Computed values

When the reaction Mo(CO)6 → Mo(CO)5* + CO at a full inhibitor layer of butanoic acid (bound by nPrCOOH + OH* → C4H7O2* + H2O; 3.4 per nm²), less one molecule per cell, on amorphous SiO2 with 4.1×10¹⁴ OH/cm² (1.45 nm² supercell, gas pressure 10 Pa) is calculated with transition-state theory on HSE06-D3(BJ)//r2SCAN+rVV10 (remark: not checked against measurements; one patch of a glass that a learned potential made; the slab has a lower form; with estimated vibrations), the log10 of the forward rate constant from the adsorbed state (s⁻¹) at 250 °C is -0.6.
When the reaction O-H* + Ru(tmm)(CO)3 → O-Ru(CO)3(tmm·H)* (Ru(tmm)(CO)3 = tricarbonyl(trimethylenemethane)ruthenium) at a full inhibitor layer of ethanol (bound by EtOH + OH* → C2H5O* + H2O; 5.4 per nm²) on amorphous Al2O3 with 7.2×10¹⁴ OH/cm² (1.11 nm² supercell, gas pressure 10 Pa) is calculated with transition-state theory on ωB97M-V//r2SCAN+rVV10 (remark: not checked against measurements; from a constrained structure, not a true saddle; one patch of a glass that a learned potential made; the slab has a lower form; with estimated vibrations), the log10 of the forward rate constant from the adsorbed state (s⁻¹) at 250 °C is -32.7.
When the reaction Hf(NMe2)4 → HfC6H18N3* + C2H6N(H)* (in which the surface's O-H bond parts, with what it took from the surface in brackets; Hf(NMe2)4 = tetrakis(dimethylamido)hafnium) on monoclinic HfO2(-111) hydroxylated to 2.3 OH/nm² at terminal sites and 2.3 OH/nm² at bridging sites (1.31 nm² supercell, gas pressure 10 Pa) is calculated with transition-state theory on optB88-vdW//r2SCAN+rVV10 (remark: r2SCAN+rVV10 missed its lab check on sticking probabilities; with estimated vibrations), the log10 of the forward rate constant from the adsorbed state (s⁻¹) at 250 °C is 3.4.
When the reaction [C2H3O2]* + Hf(MeCp)2Me(OMe) → Me* + [C2H3O2]Hf(MeCp)2(OMe) (Hf(MeCp)2Me(OMe) = methoxo(methyl)bis(methylcyclopentadienyl)hafnium) at a full inhibitor layer of acetic acid (bound by AcOH + NH2* → C2H3O2* + NH3; 4.3 per nm²), less one molecule per cell, on a-Si3N4 slab terminated by NH2 (4.3 nm⁻²) and NH (4.3 nm⁻²) (1.16 nm² supercell, gas pressure 10 Pa) is calculated with transition-state theory on HSE06-D3(BJ)//r2SCAN+rVV10 (remark: not checked against measurements; an unconfirmed saddle; its edge-sharing tetrahedra may be unusually reactive; one patch of a glass that a learned potential made; the slab has a lower form; with estimated vibrations), the log10 of the forward rate constant from the adsorbed state (s⁻¹) at 250 °C is -12.8.
When the reaction [C4H9S]* + Hf(NMe2)4 → NMe2* + [C4H9S]Hf(NMe2)3 (Hf(NMe2)4 = tetrakis(dimethylamido)hafnium) at a full inhibitor layer of butanethiol (bound by BuSH → C4H9S* + ½ H2; 5.7 per nm²), less one molecule per cell, on pristine Ru(0001) (1.57 nm² supercell, gas pressure 10 Pa) is calculated with transition-state theory on optB88-vdW//r2SCAN+rVV10 (remark: not checked against measurements; from a constrained structure, not a true saddle; with estimated vibrations), the log10 of the forward rate constant from the adsorbed state (s⁻¹) at 250 °C is -37.1.